Calculated properties

bulk solid C18H40Cl2N2Si4, molecular crystal in the P21/c structure, primitive cell of 2 formula units by rev-vdW-DF2 -> mean bond length ⟨d(Si–Cl)⟩ 2.101 Å, mean bond length ⟨d(Si–C)⟩ 1.880 Å, mean bond length ⟨d(Si–N)⟩ 1.738 Å, mean Si-Si bond length 2.506 Å, shortest intermolecular d(Cl···H) 2.68 Å, shortest intermolecular hydrogen–hydrogen contact distance 2.27 Å